Calculated properties

compound	space group	method	net μ_spin (SOC) [μB per formula unit]
TaCoP	P21/m	r²SCAN	0.10
HfTi6Sn	Amm2	r²SCAN	4.38